hydroxylated m-HfO2(-111) with 2.3 terminal and 2.3 bridging OH groups per nm², gain peak (mostly the antisymmetric deformation of CH3 bonded to Si; the lower in wavenumber of 2 such) in the infrared difference spectrum (after less before, reacting groups only, field normal to the surface, 20 cm-1 line width) of the step O-H* + SiMe3Cl → O-SiMe3* + HCl, cell covering 1.3 square nanometres by r²SCAN+rVV10 (remark: such values missed their lab check in r2SCAN+rVV10; the product may have lower forms) -> harmonic vibrational wavenumber ν̃ 1449 cm-1
monolayer MoS2, after adsorbing 5.7 O per nm², 1.40 nm² cell by rev-vdW-DF2//r²SCAN+rVV10 (remark: a rebuilt layer, which a real surface needn't reach) -> change in vacuum level on surface modification, aligned to the potential in the slab interior 1.68 eV
gas-phase reaction BH2(NiPr2) → BH2(NHiPr) + propene by transition-state theory on ωB97M-V//PBE0-D3(BJ) (remark: not checked against measurements) -> log10 k_uni (s⁻¹) in the high-pressure limit at 200 °C -24.1, log10 k_uni (s⁻¹) in the high-pressure limit at 300 °C -17.3, log10 k_uni (s⁻¹) in the high-pressure limit at 400 °C -12.6
hydroxylated α-cristobalite SiO2(101) with 4.9 single silanols per nm², reaction Hf-O-H* + SiCl4 → Hf-O-SiCl3* + HCl (next cycle's ligand exchange; following O-H* + HfCl4 → O-HfCl3* + HCl and then O-HfCl3* + H2O → O-HfCl2(OH)* + HCl and then O-HfCl2(OH)* + H2O → O-HfCl(OH)2* + HCl and then O-HfCl(OH)2* + H2O → O-Hf(OH)3* + HCl; the grafted Hf is bonded to one O and one OH of the surface), cell cross-section 1.63 nm² parallel to the surface by transition-state theory on ωB97M-V//r²SCAN+rVV10 (remark: r2SCAN+rVV10 missed its lab check on barriers) -> log10 of the reaction rate per free site in s⁻¹ from the gas at 1 Torr and 100 °C 3.0, log10 of the reaction rate per free site in s⁻¹ from the gas at 1 Torr and 200 °C 2.5, log10 of the reaction rate per free site in s⁻¹ from the gas at 1 Torr and 300 °C 2.2, log10 of the reaction rate per free site in s⁻¹ from the gas at 1 Torr and 400 °C 2.1, log10(k/s⁻¹) from an intermediate at 100 °C -2.2, log10(k/s⁻¹) from an intermediate at 200 °C 0.9
H-terminated Si(100)-(2×1) (one H per dimer atom), band of the symmetric C-H stretch of CH3 bonded to N (4 modes per cell) at the reacting site after the step Si-H* + HfCp(NMe2)3 → Si-Hf(C5H5)(NMe2)2* + HNMe2, cell covering 1.2 square nanometres by rev-vdW-DF2 (remark: the product may have lower forms) -> mean bond distance of the stretching bonds 1.110 Å
amorphous indium-gallium oxide (1:2 In:Ga), O atom (neighbours Ga at 1.83 Å (which has 4 O), Ga at 1.86 Å (4 O), Ga at 1.94 Å (3 O); 3.0 Å from the defect) at an O vacancy (charge 0; the missing O was bonded to 1 In and 2 Ga; nearest metals Ga at 1.6 Å, Ga at 1.7 Å, In at 2.2 Å, In at 3.3 Å and Ga at 3.5 Å) by LAK ΔSCF on r²SCAN geometries (remark: not checked against measurements; a learned potential made the glass) -> O 1s chemical shift in binding energy, referenced to the average of all O sites in the defect-free film 0.28 eV
an isolated pair of neutral V and Fe atoms, lowest electronic state found, relative to the separate atoms by scalar-relativistic CCSD(T) (remark: not checked against measurements; less sure, as one determinant describes the pair poorly) -> pair potential V(r) at r = 1.3 Å 6.264 eV, pair potential V(r) at r = 1.4 Å 2.259 eV, pair potential V(r) at r = 1.5 Å 0.215 eV, pair potential V(r) at r = 1.6 Å -0.708 eV
zinc-blende Ge0.5Si0.5, Ca-for-Ge substitution, 1×10²⁰ cm⁻³ of off-center calcium in the -2 charge state, ordered host model, no scattering by free electrons or holes by r²SCAN + T-matrix and Boltzmann transport (remark: this method missed its lab check on dopants that give free carriers; the real, disordered material conducts heat much less well; rough, as an atom is too loosely held to be harmonic) -> mode-averaged phonon-defect scattering rate at 0.5 THz with only the interatomic force constants (IFCs) perturbed 0.10 ns⁻¹, mode-averaged phonon-defect scattering rate at 1 THz with only the interatomic force constants (IFCs) perturbed 2.1 ns⁻¹, mode-averaged phonon-defect scattering rate at 1.5 THz with only the interatomic force constants (IFCs) perturbed 190 ns⁻¹, mode-averaged phonon-defect scattering rate at 2 THz with only the interatomic force constants (IFCs) perturbed 84 ns⁻¹, mode-averaged phonon-defect scattering rate at 3 THz with only the interatomic force constants (IFCs) perturbed 160 ns⁻¹, mode-averaged phonon-defect scattering rate at 4 THz with only the interatomic force constants (IFCs) perturbed 130 ns⁻¹
LuSi [Cmcm], 0.2 at.% excess Si by RPBE + transition-state theory with r²SCAN vibrations (remark: the same calculation in r2SCAN missed its lab check on diffusion in compounds; a lower path may exist) -> Arrhenius activation energy of the b-axis net-transport diffusion coefficient (not the tracer one) of Si at 300 °C 2.28 eV, log10 D_Si (cm²/s) at 100 °C, ∥ b, net transport, not tracer -36.5, log10 D_Si (cm²/s) at 300 °C, ∥ b, net transport, not tracer -25.7, log10 D_Si (cm²/s) at 400 °C, ∥ b, net transport, not tracer -22.8
amorphous InGaZnO4 of low density (4.75 g/cm³), Ga atom (with a share of the trapped electrons; neighbours O at 1.82, 1.91 and 2.03 Å; nearest metal Zn at 2.49 Å; 2.35 Å from the defect) at an O vacancy (charge 0; the missing O was bonded to 2 Ga and 1 Zn; nearest metals Ga at 2.1 Å, Ga at 2.4 Å, Zn at 2.6 Å, In at 3.6 Å and In at 3.6 Å) by r2SCAN (remark: not checked against measurements; a learned potential made the glass; with the core hole its sign may differ) -> initial-state Ga 1s core-level binding energy shift relative to the Ga average in the defect-free film 0.47 eV, initial-state Ga 1s core-level shift (CLS) from the same atom's binding energy in the pristine structure 0.21 eV
amorphous phase of Si2N2O, reaction Si-N + H2O → Si-OH + H-N of one molecule with one Si-N bond, in the absence of the molecule, at one typical unreacted 1.75 Å bond, where the Si to be attacked has 4 N ligands and the leaving N binds 3 Si at 90° and 151° to that bond by r²SCAN+rVV10 (remark: a learned potential made the glass) -> Bader charge on the attacked Si atom 3.11 e, net atomic charge of the leaving N from Bader analysis -2.29 e
H2O adsorbed on the N/Ti-terminated TiN(100) surface by rev-vdW-DF2 (remark: this method missed its lab check) -> adsorption energy E_ads (negative = bound) -0.61 eV